Computed values

We ran r²SCAN+U on CsV₂F₆ (P6₃/mmc, No. 194) and found that its computed band gap is 1.10 eV.
When ZrSeS (P2₁/m, No. 11) is calculated with the RPA on formation and cohesion (on PBEsol's orbitals), the cohesive energy by the RPA is 5.25 eV per atom.